Q: What does HISS give for monoclinic Co₂PdAu₆ (space group C2/m, monoclinic)?
A: The magnetic moment is 0.5 μB/atom.

Q: What does r²SCAN give for a neutral V_N center (site 2 of 6) in orthorhombic YSc₄AlN₆ (space group Pmm2, orthorhombic) (48-atom supercell, referenced to the pure elements)?
A: The E_f is 3.0 eV.

Task: estimate the r²SCAN+rVV10 result for a neutral Cuᵢ center in rhombohedral Zn₇S₄Te₃ (space group R3m, rhombohedral) (42-atom supercell, referenced to the pure elements).
Answer: E_f 2.5 eV

Task: estimate the vdW-DF-C09 result for a neutral C-on-Cu antisite in Cu2PtC6N8H6 (space group P-3m1) (69-atom cell).
Answer: net spin magnetisation per cell 1 μB and largest on-site spin moment 0.809 μB